{"compound": "Br3CdI3InTl", "space_group": "P1, no. 1", "method": "optB88-vdW", "energy of mixing from TlCdInBr6 and TlCdInI6 in the P312 structure [meV/atom]": -2.655}